DFT results

r2SCAN+rVV10 run on N2O/Rh(111), clean surface, not dissociated, surface concentration 1.01E14 cm-2 (remark: at best metastable, as a reacted form is lower in r2SCAN+rVV10) finished: minimum N-Rh distance between adsorbate N and surface Rh = 1.96 Å, largest change in N-N bond length on adsorption = 0.221 Å, maximum change in N–O bond length upon adsorption = 0.026 Å